1. SiC2N4 (Pn-3m), +3% biaxial strain in the (001) plane: GGA-PBEsol volume per atom 21.0 Å3/atom
2. Al6NiRuTi4 (Imm2): r²SCAN density ρ 4.765 g/cm³, average nearest-neighbor distance ⟨d_NN⟩ 2.715 angstrom, a-axis lattice constant 3.819 angstrom, b lattice parameter 3.891 angstrom, lattice parameter c 24.07 angstrom, ⟨d_NN⟩ (Ru site, 12-fold coordination) 2.763 angstrom